Calculations on RbLiGaI3 in P2_1/m with r2SCAN+rVV10 yield a quadrupole coupling size (Li) of 0.038 MHz, a highest NQR line (Li) of 0.021 MHz, a field gradient Vzz (Ga) of -0.93 ×10²¹ V/m², a field gradient's asymmetry (Ga) of 0.34, a quadrupole coupling size (Ga) of 3.85 MHz and a highest NQR line (Ga) of 1.96 MHz.
Calculations on HgGe2S4 in I4/m with r2SCAN+rVV10 yield a quadrupole coupling size (S) of 28.0 MHz and a highest NQR line (S) of 14.7 MHz.